{"formula": "CsRbFCl", "sg": "P4mm", "case": "(110) face, 9.5 Å film", "xc": "GGA-PBE", "surface energy [J/m²]": 0.08}
{"formula": "Ni3Sn", "sg": "P63/mmc", "case": "(0001) face, 6.3 Å film", "xc": "r²SCAN", "remark": "doubtful: it includes the strain energy of another functional's geometry", "surface energy [J/m²]": 1.55}